Calculated properties

| Compound | Symmetry | Case | Theory | Remark | Result |
|---|---|---|---|---|---|
| MoSnS2Te2 | P-6m2 | - | LDA | - | lowest zone-center optical phonon frequency (negative if imaginary) 38.00 cm-1 |
| Ag2Ce2O2TeS | Imma | - | MACE-MPA-0 (machine-learned potential) | - | lowest zone-center optical phonon frequency (negative if imaginary) -37.44 cm-1 |
| Ru3MnHf2 | R-3m | - | PET-OMat-S (machine-learned potential) | - | lowest zone-center optical phonon frequency (negative if imaginary) 59.95 cm-1 |
| Al2InN2As | P3m1 | - | PET-OMAD-S (machine-learned potential) | - | lowest zone-center optical phonon frequency (negative if imaginary) -34.53 cm-1 |
| CdRh7 | Fm-3m | - | GFN1-xTB (tight binding) | - | lowest zone-center optical phonon frequency (negative if imaginary) 80.05 cm-1 |
| TaNb4Ru5 | P2/m | - | PET-OMat-S (machine-learned potential) | - | lowest zone-center optical phonon frequency (negative if imaginary) -87.48 cm-1 |
| CdCu2GeS4 | Ama2 | - | MACE-MPA-0 (machine-learned potential) | - | lowest zone-center optical phonon frequency (negative if imaginary) -145.6 cm-1 |
| AlGaPAs | Pmm2 | - | PBEsol | - | lowest zone-center optical phonon frequency (negative if imaginary) 92.82 cm-1; average ε_∞ 10.42; long-wavelength index of refraction (isotropic average) 3.227 |
| Al3Ni | Pmmm | -0.8% equibiaxial strain in (001) | EAM (force field) | - | lowest zone-center optical phonon frequency (negative if imaginary) 164.0 cm-1 |
| PtRhSr2Si2 | P-4m2 | - | SevenNet-l3i5 (machine-learned potential) | doubtful: it relaxed to a cell whose proportions differ from the given one's by over 8% | lowest zone-center optical phonon frequency (negative if imaginary) 66.98 cm-1 |
| Al3Co4Ti | I4/mmm | - | SevenNet-l3i5 (machine-learned potential) | - | lowest zone-center optical phonon frequency (negative if imaginary) 147.7 cm-1 |
| BiLa4As2Te | P2/m | - | HSE12 | - | lowest zone-center optical phonon frequency (negative if imaginary) 65.18 cm-1 |